Calculated properties

VNbCSn (P-3m1, No. 164), neutral Vac<sub>C</sub> (next to 6 Nb), simulation box of 32 atoms
functional: r2SCAN meta-GGA
near-Fermi-level density of states (DOS, window half-width ≈ 0.4 eV): 0.592 states/eV per atom

CaMgAu<sub>2</sub> (P4/mmm, No. 123)
functional: r2SCAN meta-GGA
near-Fermi-level density of states (DOS, window half-width ≈ 0.4 eV): 0.387 states/eV per atom

Sc3Pd7 (P-1)
functional: r2SCAN meta-GGA
near-Fermi-level density of states (DOS, window half-width ≈ 0.4 eV): 0.320 states/eV per atom

Mg<sub>4</sub>Pt<sub>2</sub>GaSi (P-6m2, No. 187), neutral Pt<sub>Ga</sub>, simulation box of 32 atoms
functional: M11-L
remark: doubtful
near-Fermi-level density of states (DOS, window half-width ≈ 0.4 eV): 0.273 states/eV per atom

Nb2W2Se7Te (P1), S substituting for Se (site 3 of 7), 1 in 14
functional: vdW-DF-cx
near-Fermi-level density of states (DOS, window half-width ≈ 0.4 eV): 0.527 states/eV per atom

BaSrRu<sub>2</sub>O<sub>6</sub> (I-42m, No. 121), Sb<sub>Ru</sub>, 1/6 substitution
functional: r2SCAN meta-GGA
near-Fermi-level density of states (DOS, window half-width ≈ 0.4 eV): 0.261 states/eV per atom
spin polarization near E<sub>F</sub>: -69.98 %
net spin magnetisation per cell: 9.003 μB
max. atomic spin moment m<sub>s</sub>: 1.212 μB

Nb<sub>2</sub>Pt<sub>9</sub>Au (P4/mmm, No. 123)
functional: optPBE-vdW
near-Fermi-level density of states (DOS, window half-width ≈ 0.4 eV): 0.530 states/eV per atom

HfTiN<sub>2</sub> (R-3m, No. 166), neutral Hf<sub>Ti</sub>, simulation box of 28 atoms
functional: DFT (PBEsol)
near-Fermi-level density of states (DOS, window half-width ≈ 0.4 eV): 0.375 states/eV per atom